When α-germanium(IV) nitride (ε_biax = -0.8% in the (0001) plane) is calculated with DFT-PBE, the strain normal to the (0001) plane is 0.492 %. We ran DFT-r2SCAN on ordered Zr0.5Ti0.5NbN2 [R3m] (ε_biax = +2% in the (0001) plane) and found that its strain normal to the (0001) plane is -1.757 %. We ran rev-vdW-DF2 on ordered W0.5Mo0.5S0.5Te1.5 [P3m1] (ε_biax = +2.4% in the (0001) plane) and found that its strain normal to the (0001) plane is -1.312 %. We ran rev-vdW-DF2 on Bi2GeSb2Te7 [P3m1] (ε_biax = -1.5% in the (0001) plane) and found that its strain normal to the (0001) plane is 1.656 %.